DFT results

Calculations on CuNi2O4 (space group Fd-3m) with r2SCAN+DMFT at 600 K with no U on the anions yield a DMFT optical conductivity integrated up to 0.5 eV, normalized to the band-structure value of 76 %, a visible light transmittance of a 10 nm metal film (DMFT) of 35 %, a solar absorptance αs of a planar surface (DMFT) of 62 %, a DMFT absorption coefficient at 5000 nm of 25.5 per μm, a 5000 nm optical reflectivity within DMFT of 86 % and a paramagnetic gap from the DMFT optics calculation of 0.0 eV.
With DFT-r2SCAN, we obtain for CdMn5Al4As4Se6 (space group Pm) a net spin moment of 0.00 Bohr magnetons per atom.
Calculations on Ti3BeB5 (space group Cmcm) with DFT-r2SCAN yield a formation enthalpy of -0.87 eV per atom.
With DFT-r2SCAN, we obtain for ZrRhSn (space group F-43m) a density of 8.18 g/cm³, an E_compound − E_competing phases of 49 meV per atom, a cohesive energy per atom of 5.59 eV per atom and a DOS at the Fermi level of 1.72 per eV per atom.
With r2SCAN+rVV10, we obtain for RuGa4 (space group Im-3m) a net spin moment of 0.00 Bohr magnetons per atom.
With HSE06+D3, we obtain for BaMgCdAs2 (space group Cmme) a cell volume per atom of 24.5 A^3/atom.
Calculations on ZnS (space group P63/mmc) with DFT-HSE06 yield a formation enthalpy of -0.80 eV per atom. When ZnS (sphalerite, F-43m) is measured, the formation enthalpy is -202.9 kJ/mol (298 K).
With Boltzmann equation in r2SCAN, we obtain for CaCuSF (space group P4/nmm) a fraction of the phonon thermal conductivity carried by interband tunneling at 300 K (r2SCAN BTE) of 15.42 %, a κL,max/κL,min at 300 K (r2SCAN, BTE) of 2.68, a lattice thermal conductivity along the least conductive direction at 300 K (BTE, r2SCAN) of 0.93 W/m·K, an average phonon linewidth-to-frequency ratio at 300 K from the Boltzmann transport equation with r2SCAN of 7.99 % and a κl,avg at T = 300 K (r²SCAN) of 2 W/m·K.